First-principles data

GdBi2O4Cl [P4/mmm, no. 123], biaxially strained by -2% in the (001) plane
functional: MACE-MPA-0 (machine-learned potential)
remark: without LO-TO splitting
highest phonon wavenumber at q = 0 (without LO–TO splitting): 532 cm^-1